Formula & Symmetry & System & Theory & Result & measured \\
\hline
Mn2N & P-31m & spins parallel & WC & electronic DOS in a window of about ±0.2 eV centered on the Fermi energy 0.746 states/eV per atom; spin polarisation near the Fermi level 8.50 %; largest on-site spin moment 2.028 μB & Mn2N (orthorhombic, Pbcn): ordered moment = 1.6 μB (for Mn, 120 K) \\
CoPtNiSi3 & Pmm2, no. 25 & - & DFT (PBEsol) & average volume per atom 13.4 Å3/atom & - \\
Mn2GeCl6 & C2/m & - & MVS & magnetization M 1.11 μ_B/atom & - \\
monoclinic Ni$_2$Mo$_5$ & C2/m, #12 & P = 9 GPa & HSE06 hybrid DFT & electronic DOS in a window of about ±0.2 eV centered on the Fermi energy 0.520 states/eV per atom & - \\